SnPb₄SSe₄(010) [#12], 4.3 Å film
functional: HISS
ionization energy: 5.23 eV

Ag₃Pd₁₂V [#123], neutral vacant palladium site (Va_Pd) (site 2 of 5), 32-atom cell
functional: r2SCAN
average nearest-neighbor outward relaxation at the defect site: -0.019 Å
maximum host-atom displacement Δr_max: 0.029 Å

hexagonal Sb2Te [P-3m1], Nb substituting for Sb (site 3 of 3), 1 in 24
functional: MACE-MPA-0 (machine-learned potential)
remark: doubtful: it includes the strain energy of another functional's geometry
substitution energy: 1.65 eV

InTlSe(100) [#12], 5.4 Å film
functional: r2SCAN
calculated bandgap energy: 1.16 eV

Al₄FeV₃Mn₈ [#221]
functional: vdW-DF-cx
remark: doubtful
magnetic moment per atom: 0.56 μB per atom

InNi₂Mg [#194]
functional: LDA
near-Fermi-level density of states (DOS, window half-width ≈ 0.2 eV): 0.574 states/eV per atom

CuAu₂Pd₅ [#55], neutral vacant palladium site (Va_Pd) (site 3 of 3), 32-atom cell
functional: optPBE-vdW
near-Fermi-level density of states (DOS, window half-width ≈ 0.4 eV): 1.086 states/eV per atom

GaIrV₆ [#200], neutral vanadium-on-iridium antisite, 32-atom cell, from the pure elements
functional: PET-OMAD-S (machine-learned potential)
E_f: 2.22 eV

Ge₂Si(101) [#141], 7.7 Å film, hydrogen-capped
functional: PBEsol
electron affinity (EA): 3.37 eV

Cs2TlTiCl6 [Fm-3m], Pt substituting for Ti, 1 in 4
functional: CAM-B3LYP
remark: doubtful: the cell's symmetry or starting geometry may have kept it from a lower structure
calculated largest energy gap near the Fermi level: 3.544 eV
calculated energy gap between occupied and unoccupied states: 3.544 eV
total spin magnetic moment of the cell: 2 μB
max. atomic spin moment m_s: 0.891 μB

Pt₅P₂(001) [#15], 7.3 Å film
functional: PBEsol
work function φ: 5.16 eV

ZrRhAs [F-43m], (110) surface, 8.5 Å film
functional: r2SCAN
ionization energy: 3.90 eV

Co2AgAl4 [R-3m], (11-20) surface, 7.0 Å film
functional: PBEsol
average distance from each atom to its closest neighbor: 2.429 Å
separation of the film's two opposite outermost atomic planes: 5.925 Å
minimum atomic pair distance r_min: 2.323 Å

K₅CsH₄F₂ [#12]
functional: PBEsol
cell volume per atom: 21.9 Å³ per atom

NbTa₂C₃(10-10) [#164], 10.9 Å film
functional: LDA
remark: doubtful: it includes the strain energy of another functional's geometry
surface energy per unit area: 3.79 J m⁻²

Pb₂STe(11-20) [#160], 12.8 Å film
functional: HSE06
electron affinity (EA): 3.32 eV

ScFeSi [I4/mmm], (100) surface, 7.7 Å film
functional: PBEsol
work function φ: 4.28 eV

PtAl4Si [R-3m], (10-10) surface, 7.3 Å film
functional: HSE06
remark: doubtful: it includes the strain energy of another functional's geometry
surface energy per unit area: 1.27 J m⁻²

ScLiI₄ [#12], sulfur at the iodine position (S_I) (next to 1 Li and 2 Sc), 1 in 24
functional: rVV10
substitution energy: 1.09 eV

Ga₂Co₃Fe(110) [#123], 4.0 Å film
functional: PBEsol+SOC
magnetic moment per atom: 1.03 μB per atom

CuRh₃Y₂ [#166]
functional: HSE06
C33: 234.3 GPa
C44: 32.14 GPa
VRH Poisson's ratio: 0.361

HgCd₄Te₅ [#8], neutral hydrogen in an interstitial position (Hᵢ), 30-atom cell, from the pure elements
functional: PET-OMat-S (machine-learned potential)
E_f: 0.97 eV

CuAs₂Se [#156], two-dimensional (2D) nanosheet, 2 layers
functional: MGGAC
remark: doubtful
work function φ: 4.44 eV

Al₃Cu₂PtZr₃ [#157], neutral vacant copper site (Va_Cu), 27-atom cell
functional: HSE06
near-Fermi-level density of states (DOS, window half-width ≈ 0.4 eV): 0.459 states/eV per atom